First-principles data

| crystal | space group | system | method | remark | result | measured |
|---|---|---|---|---|---|---|
| ordered Mg0.5Zn0.5Se | Pmn21 | (100) surface | r²SCAN | - | γ_surf 0.47 J/m2 | - |
| Zr15VO32 | P1 | - | r2SCAN, with HSE06's ε∞ | - | highest piezoelectric coupling k² for thickness-longitudinal vibration 0.3 %; maximum longitudinal piezoelectric voltage coefficient 10.6 mV m/N; max. harvester FoM e31,f²/ε 0.6 GPa; highest piezoelectric coupling k² for thickness-shear vibration 0.5 % | - |
| RbNa2ScCl6 | C2 | - | r2SCAN+rVV10 | - | formation energy -2.33 eV atom⁻¹ | - |
| Cu2VO3(AsO4) | Cm | - | r2SCAN+U with independent particles and r2SCAN+U's gap | - | polarization-dependent absorption edge shift 0.16 eV; IPA optical dielectric constant 4.62; linear absorption coefficient at a wavelength of 589 nm 0.00 per μm; theoretical maximum solar cell efficiency for a film 30 nm thick 5.86 % | - |
| Co24Pt5 | I-43m | - | PBEsol | - | shear modulus μ 81 GPa; elastic modulus (E) 218 GPa | - |
| CaGeTe2 | Pm | - | r2SCAN+rVV10 | - | atomic volume 30.5 A^3/atom | - |
| Pb2BiTe2Se2 | C2/m | - | r2SCAN+rVV10 | - | calculated density 7.73 g/cm³; E_compound − E_competing phases 105 meV atom⁻¹; E_coh 3.11 eV atom⁻¹; electronic density of states at the Fermi level N(EF) 0.28 per eV per atom | - |
| Ag2ZnGeTeS3 | Cm | - | r²SCAN | - | net magnetization 0.00 μB per atom | - |
| zircon-type ScPO4 | - | - | HSE06 | - | calculated minimum vertical gap between the valence and conduction bands 6.99 eV | - |
| CsPbLaF6 | P3 | - | r²SCAN | - | shear modulus μ 21 GPa; elastic modulus (E) 55 GPa | - |
| In2Se2S | I41md | - | r²SCAN | - | largest eigenvalue of κ_lat (r2SCAN, phonon BTE, T = 300 K) 1.32 W/m-K | - |
| Li2BeSiS4 | Pc | - | r²SCAN | - | net magnetization 0.00 μB per atom | - |
| wurtzite-derived Mg2SbN3 | Cmc21 | temperature: 300, mass of: Sb, mass: 24.3 | Boltzmann equation in r2SCAN, with Sb's mass set to 24.3 | - | share of κ_lat due to interband phonon tunnelling at room temperature (r2SCAN, Boltzmann equation, mass substitution on one element) 0.53 %; four-phonon contribution to the total scattering rate of heat-carrying phonons at room temperature with one element's mass modified (BTE, r2SCAN) 3.1 %; mean free path above which phonons carry half of the heat at room temperature (Boltzmann transport equation, r²SCAN, altered mass for one element) 157.9 nm; r2SCAN phonon thermal conductivity in the a direction at room temperature from Boltzmann transport theory with one element's mass artificially altered 56.32 W/m-K; b-axis lattice thermal conductivity at room temperature (BTE, r2SCAN) with the atomic mass of one element changed 62.86 W/m-K; κL along c at room temperature (r2SCAN BTE, mass of one atomic species changed) 71.01 W/m-K | - |
| Cd2ZnSe3 | Imm2 | - | a thermal average over PBEsol's bands (fitted to HSE06's) | - | conduction-band conductivity mass m*σ based on HSE06 band energies 0.127 mₑ | - |
| Na2Pt3Al9 | Cmcm | (100) surface | r²SCAN | - | work function Φ 3.55 eV | - |
| Cd4BeSe5 | I-4 | - | HSE06 | - | calculated minimum vertical gap between the valence and conduction bands 1.97 eV | - |
| CdIn2S4 | P-3m1 | - | HSE06+D3 | - | calculated minimum vertical gap between the valence and conduction bands 0.63 eV; calculated density 4.71 g/cm³; E_compound − E_competing phases 162 meV atom⁻¹ | CdIn2S4 (Fd-3m): smallest direct gap 2.5 eV (300 K, reflectivity); CdIn2S4 (spinel, Fd-3m): density 4.93 g/cm³ |
| Lu2Cu2In | P4/mbm | - | r²SCAN | - | calculated density 9.99 g/cm³; E_compound − E_competing phases -40 meV atom⁻¹; E_coh 4.20 eV atom⁻¹; electronic density of states at the Fermi level N(EF) 0.67 per eV per atom | - |
| ordered SnTe0.25S0.75 | Pm | temperature: 600, bands: hse06, carriers: electrons, doping: 19 | r2SCAN's bands fitted to HSE06's (with spin-orbit coupling) | - | bandgap of the input band structure (HSE06 with SOC) 0.71 eV | - |
| CdAl4As4Se | R3m | - | G0W0 with spin-orbit coupling | - | calculated band gap Eg 2.53 eV | - |
| Nd2Rh2Pd4B | P4/mmm | (111) surface | r²SCAN | - | γ_surf 1.66 J/m2 | - |
| antiperovskite La3InN | - | - | r2SCAN with the coupling to phonons | - | r2SCAN electronic specific heat coefficient γ, including any spin-orbit correction 6.85 mJ/(mol K²) | - |
| stannite Cu2HgGeTe4 | I-42m | temperature: 300 | Boltzmann equation in the hybrid HSE06 | k-mesh untested | direction-averaged lattice thermal conductivity κ_lat at room temperature from the HSE06 phonon BTE 2.67 W/m-K; HSE06-BTE phonon thermal conductivity at room temperature, minimised over all directions 2.29 W/m-K; ratio of κL along the most conductive direction to that along the least conductive at room temperature (Boltzmann transport, HSE06) 1.25 | - |
| Hf4FeN2 | Cmcm | - | r²SCAN | the magnetic order is undecided | maximum magnetic moment on an individual atom 1.31 μB; magnetization 0.00 T; absolute value of the spin polarization at EF 0.00 %; FM stabilisation energy against the most favourable competing order -3 meV per magnetic atom | - |